DFT results

SiO2 (amorphous, surface OH: 4.1 nm⁻²), band of the Si-O stretch of O bonded to Ru and Si (mixed with the Si-O stretch of OH bonded to Si; the lower in wavenumber of 2 such; one mode per cell) at the reacting site after the step O-H* + O-Ru(C5H5)* → (O)2Ru* + CpH (earlier: RuCp2 binds at O-H and loses Cp as CpH), simulation cell of 1.5 nm² by r2SCAN+rVV10 (remark: not checked against measurements; one small patch, and a learned potential made the glass; the product may have lower forms) -> infrared intensity I⊥ (per cell, field perpendicular to the surface plane) 26 km/mol